{"formula": "Cs2RhOCl5", "sg": "Cmcm", "xc": "r2SCAN+rVV10", "remark": "without LO-TO splitting", "ω_max(Γ) [cm⁻¹]": 780}
{"formula": "Ba5Au2O8", "sg": "I4/mmm", "xc": "DFT (r2SCAN)", "remark": "without LO-TO splitting", "ω_max(Γ) [cm⁻¹]": 558}
{"formula": "La2SnSe4", "sg": "C2/m", "xc": "r2SCAN+rVV10", "remark": "without LO-TO splitting", "ω_max(Γ) [cm⁻¹]": 175}
{"formula": "NiP2O7", "sg": "P2_1", "xc": "r2SCAN+U", "remark": "without LO-TO splitting", "ω_max(Γ) [cm⁻¹]": 1169}
{"formula": "Ag3AuF12", "sg": "P-1", "xc": "PBEsol+U", "remark": "without LO-TO splitting", "ω_max(Γ) [cm⁻¹]": 632}
{"formula": "zinc(II) chloride (ZnCl2)", "sg": "I-42d", "xc": "r2SCAN+rVV10", "remark": "without LO-TO splitting", "ω_max(Γ) [cm⁻¹]": 307}
{"formula": "Y3ScS6", "sg": "R-3", "xc": "DFT (r2SCAN)", "remark": "without LO-TO splitting", "ω_max(Γ) [cm⁻¹]": 359}
{"formula": "BiScIn2O6", "sg": "R3", "xc": "DFT (r2SCAN)", "remark": "without LO-TO splitting", "ω_max(Γ) [cm⁻¹]": 596}
{"formula": "CuNiF4", "sg": "Cmmm", "xc": "r2SCAN+U", "remark": "has imaginary modes; without LO-TO splitting", "ω_max(Γ) [cm⁻¹]": 541}
{"formula": "Mg2VSbO6", "sg": "R3", "xc": "DFT (r2SCAN)", "remark": "without LO-TO splitting", "ω_max(Γ) [cm⁻¹]": 689}
{"formula": "Na3NpO4(OH)2", "sg": "Fdd2", "xc": "DFT (r2SCAN)", "remark": "without LO-TO splitting", "ω_max(Γ) [cm⁻¹]": 3665}
{"formula": "Ba2FeSbS5", "sg": "Pnma", "xc": "r2SCAN+rVV10", "remark": "without LO-TO splitting", "ω_max(Γ) [cm⁻¹]": 393}
{"formula": "La5GaTe8", "sg": "I-4", "xc": "r2SCAN+rVV10", "remark": "without LO-TO splitting", "ω_max(Γ) [cm⁻¹]": 134}
{"formula": "magnesium gallium sulfide (MgGa2S4)", "sg": "C2/c", "xc": "DFT (r2SCAN)", "remark": "without LO-TO splitting", "ω_max(Γ) [cm⁻¹]": 450}
{"formula": "Sr2ZnMoN4", "sg": "Pmmn", "xc": "DFT (r2SCAN)", "remark": "has imaginary modes; without LO-TO splitting", "ω_max(Γ) [cm⁻¹]": 925}
{"formula": "melilite-type Dy2Be2GeO7", "xc": "DFT (r2SCAN)", "remark": "without LO-TO splitting", "ω_max(Γ) [cm⁻¹]": 986}